Calculated properties

crystal & symmetry & case & theory & remark & spin polarisation near the Fermi level [%] \\
\hline
MnCu2Ga & Fm-3m & (110) surface, 6.2 Å film & PBEsol & doubtful & -24.76 \\